Simulation summary

Compound  System  Method  Remark  Result
fluorinated monoclinic HfO2(-111), with 18.3 F per nm²  band of the Hf-F stretch of F bonded to two Hf (mixed with the antisymmetric Hf-F stretch of F bonded to three Hf; the higher in wavenumber of 2 such; 9 modes per cell), in-plane cell area of 1.3 nm²  rev-vdW-DF2  -  mean length of the stretching bonds 2.027 Å
cubic diamond (C)  B–Mg complex (BC–MgC), charge +1, spin 1, about C3v symmetry, nucleus: C with 4 C at 1.48 to 1.55 Å, 1.48 Å from the atom with the most spin, mean of 3 alike  DD-PBE0 on HSE06 geometries  -  isotropic ¹³C hyperfine coupling a -7.05 MHz; axial ¹³C hyperfine coupling b (A∥ = a + 2b) 0.95 MHz; net spin on the atom (in its Voronoi cell) 0.002 electrons
2H-CdSe (P6₃mc) with Br substituting for 2.78% of the Se, 4.9×10²⁰ cm⁻³  non-SOC calculation, ordered array of charge-neutral dopants, undoped r2SCAN+rVV10 cell parameters  TASK on r²SCAN geometries  not checked against measurements  dopant scattering potential for electrons (rms matrix element times cell volume, between states 0.45 Å⁻¹ apart and 0.98 eV from the band edge) 49 eV Å³
OH-covered amorphous SiO2 (4.1 nm⁻²)  etch step (*O)SiF3 + HF(g) → *OH + SiF4(g) (HF breaking the last Si-O back bond; once the site has reacted with 2 HF), one Si at the site coordinated before the step to F at 1.56, 1.57 and 1.57 Å and O at 1.60 Å, 1.45 nm² simulation cell  transition-state theory on rev-vdW-DF2//r²SCAN+rVV10  r2SCAN+rVV10 missed its lab check on barriers; a lower path may exist; one patch of a glass that a learned potential made; one site of one small amorphous model; the surface is metastable, as it has a lower form  log10 of the rate constant of crossing the barrier in s⁻¹ (from the adsorbed state, 25 °C) -8.5; log10 of the rate constant of crossing the barrier in s⁻¹ (from the adsorbed state, 250 °C) 0.4; log10 of the rate constant of crossing the barrier in s⁻¹ (from the adsorbed state, 600 °C) 5.1